melt-quenched amorphous InGaZnO4 (quench rate 270 K/ps), O atom (bonded to 1 In and 2 Ga; 3.75 Å from the defect) at an O vacancy holding one H (charge -1; as H on metal; the missing O was bonded to 2 In and 1 Ga; nearest metals Ga at 1.6 Å, In at 2.1 Å, In at 2.7 Å, Ga at 3.5 Å and Ga at 3.6 Å) by r²SCAN (remark: such values missed their lab check; a learned potential made the glass; it may ionize in a larger cell; metals trap two of the electrons, and in HSE06 such forms are almost never as stable as charge +1) -> nuclear quadrupole coupling constant C_Q of ¹⁷O 4.48 MHz, η_Q 0.13